Compound, Space group, Method, Enthalpy of mixing ΔH_mix from the C2/m end members Ca5N2Se2 and Ca5N2S2 [meV per atom]
Ca10N4Se3S, P1, r2SCAN+D4, 1.247